Simulation summary

compound	space group	functional	result
Ti(PO$_{4}$)F	C2/c, no. 15	DFT (r2SCAN)	elastic constant (C44) 30.7 GPa; elastic constant (C55) 110 GPa; elastic constant (C66) 68.8 GPa; elastic constant (C15) -70.4 GPa; elastic constant (C25) 0.1 GPa; elastic constant (C35) 8.8 GPa
Al$_{2}$TeSe$_{4}$	I4/m, no. 87	r2SCAN+rVV10	elastic constant (C11) 55.6 GPa; elastic constant (C12) -3.0 GPa; elastic constant (C13) 15.0 GPa; elastic constant (C33) 95.4 GPa; elastic constant (C44) 23.2 GPa; elastic constant (C66) 19.9 GPa
Pd$_{4}$Au$_{5}$Ga	C2/m, no. 12	DFT (r2SCAN)	elastic constant (C11) 244 GPa; elastic constant (C12) 132 GPa; elastic constant (C13) 114 GPa; elastic constant (C22) 205 GPa; elastic constant (C23) 145 GPa; elastic constant (C33) 212 GPa
Ni$_{3}$Cu$_{2}$Zn$_{4}$	C2/m, no. 12	DFT (r2SCAN)	elastic constant (C44) 84.1 GPa; elastic constant (C55) 44.9 GPa; elastic constant (C66) 97.0 GPa; elastic constant (C15) 45.2 GPa; elastic constant (C25) -13.9 GPa; elastic constant (C35) -30.6 GPa